{"compound": "Hf2TiC3", "space_group": "P-3m1", "system": "neutral N interstitial, 24-atom cell", "method": "r²SCAN", "maximum change in position of a host atom [Å]": 0.201}
{"compound": "CsCl-type MgAu", "system": "(110) surface, 18.4 Å thin film", "method": "LDA (VWN)", "mean density of states in a window of roughly ±0.2 eV centred on E_F [states/eV per atom]": 0.319}
{"compound": "NiW intermetallic", "system": "thin film exposing the (110) face, ~9 Å thick, outermost W replaced by Ru", "method": "GGA-PBEsol", "mean NN distance [Å]": 2.507, "thickness between the outermost atoms [Å]": 7.190, "d_NN between a substituted site and the rest of the film [Å]": 2.490}
{"compound": "GeBiSbTe4", "space_group": "P21/m", "system": "2D sheet, 1-layer slab", "method": "HSE06@PBE", "electron affinity (EA) [eV]": 3.93}